Simulation summary

- InTe (space group #160), two-dimensional crystal, 2 monolayers: vdW-DF-cx (remark: doubtful) conduction band minimum below the vacuum level 4.2 eV
- Zn5S3Se2 (11-20) surface (space group #160), 7.9 Å thick film: PBE conduction band minimum below the vacuum level 3.7 eV
- AgBa2Sb (110) surface (space group #225), 5.9 Å thick film: PBE+D3(BJ) conduction band minimum below the vacuum level 1.9 eV
- Hf2N2O (100) surface (space group #12), 4.4 Å thick film: PBEsol conduction band minimum below the vacuum level 3.2 eV